When the (01-12) face of ScMn3Ba4O12 (R-3m, #166) (outermost layer BaO, subsurface Ba) is calculated with r2SCAN meta-GGA, the azimuthally averaged tensile surface stress is 0.6 N/m.